Computed values

1. S1 Sb1 Sc2 [R3m]: r²SCAN elastic stiffness constant C11 128 GPa, elastic stiffness constant C12 41.6 GPa, elastic stiffness constant C13 57.1 GPa, elastic stiffness constant C33 168 GPa, elastic stiffness constant C44 59.6 GPa, elastic stiffness constant C14 -3.1 GPa
2. Pb2Te3 [C2/c]: r2SCAN+rVV10 elastic stiffness constant C46 -1.4 GPa
3. KPbAs [P63mc]: r2SCAN+rVV10 elastic stiffness constant C11 51.4 GPa, elastic stiffness constant C12 17.4 GPa, elastic stiffness constant C13 17.2 GPa, elastic stiffness constant C33 32.9 GPa, elastic stiffness constant C44 16.9 GPa
4. Ag3Bi3InS8 [R-3m]: r²SCAN elastic stiffness constant C11 106 GPa, elastic stiffness constant C12 51.9 GPa, elastic stiffness constant C13 45.9 GPa, elastic stiffness constant C33 81.9 GPa, elastic stiffness constant C44 14.0 GPa, elastic stiffness constant C14 3.1 GPa
5. Y3Ga3Si [Imm2]: r²SCAN elastic stiffness constant C44 51.2 GPa, elastic stiffness constant C55 56.0 GPa, elastic stiffness constant C66 75.3 GPa
6. Nb1 Pd2 Sn2 Y1 [Pmn21]: r²SCAN elastic stiffness constant C11 193 GPa, elastic stiffness constant C12 75.3 GPa, elastic stiffness constant C13 85.7 GPa, elastic stiffness constant C22 182 GPa, elastic stiffness constant C23 81.4 GPa, elastic stiffness constant C33 179 GPa
7. Cr1 La2 S6 V1 [P21/c]: r²SCAN elastic stiffness constant C11 108 GPa, elastic stiffness constant C12 73.0 GPa, elastic stiffness constant C13 57.6 GPa, elastic stiffness constant C22 133 GPa, elastic stiffness constant C23 63.6 GPa, elastic stiffness constant C33 157 GPa
8. Ca11 Sr1 [P4/mmm]: r²SCAN elastic stiffness constant C11 21.8 GPa, elastic stiffness constant C12 14.8 GPa, elastic stiffness constant C13 15.0 GPa, elastic stiffness constant C33 21.6 GPa, elastic stiffness constant C44 15.6 GPa, elastic stiffness constant C66 15.7 GPa
9. Zr2ON2 [P1]: r²SCAN elastic stiffness constant C45 6.2 GPa, elastic stiffness constant C46 -0.4 GPa, elastic stiffness constant C56 -0.5 GPa
10. N1 Sb1 Sr3 [P63/mmc]: r2SCAN+rVV10 elastic stiffness constant C11 79.3 GPa, elastic stiffness constant C12 17.3 GPa, elastic stiffness constant C13 8.1 GPa, elastic stiffness constant C33 103 GPa, elastic stiffness constant C44 5.2 GPa
11. Au1 La1 S2 [C2/m]: r2SCAN+rVV10 elastic stiffness constant C44 1.2 GPa, elastic stiffness constant C55 38.2 GPa, elastic stiffness constant C66 22.6 GPa, elastic stiffness constant C15 21.8 GPa, elastic stiffness constant C25 30.1 GPa, elastic stiffness constant C35 42.1 GPa
12. Mn3 Si2 Y1 [C2/m]: r²SCAN elastic stiffness constant C11 99.5 GPa, elastic stiffness constant C12 65.3 GPa, elastic stiffness constant C13 44.5 GPa, elastic stiffness constant C22 155 GPa, elastic stiffness constant C23 47.2 GPa, elastic stiffness constant C33 162 GPa
13. Ag1 O2 Pd1 [Pmmm]: r²SCAN elastic stiffness constant C11 236 GPa, elastic stiffness constant C12 67.9 GPa, elastic stiffness constant C13 110 GPa, elastic stiffness constant C22 172 GPa, elastic stiffness constant C23 129 GPa, elastic stiffness constant C33 248 GPa
14. Cl8 O2 Se4 Te3 W2 [Cc]: r2SCAN+U+rVV10 elastic stiffness constant C11 31.8 GPa, elastic stiffness constant C12 8.8 GPa, elastic stiffness constant C13 12.4 GPa, elastic stiffness constant C22 34.8 GPa, elastic stiffness constant C23 16.4 GPa, elastic stiffness constant C33 61.0 GPa
15. Be2 Mg1 Se3 [Cc]: r²SCAN elastic stiffness constant C11 123 GPa, elastic stiffness constant C12 46.8 GPa, elastic stiffness constant C13 33.3 GPa, elastic stiffness constant C22 125 GPa, elastic stiffness constant C23 37.5 GPa, elastic stiffness constant C33 122 GPa
16. Ba2 Bi3 Mg2 [C2/m]: r2SCAN+rVV10 elastic stiffness constant C11 64.8 GPa, elastic stiffness constant C12 16.9 GPa, elastic stiffness constant C13 18.7 GPa, elastic stiffness constant C22 65.4 GPa, elastic stiffness constant C23 25.3 GPa, elastic stiffness constant C33 55.2 GPa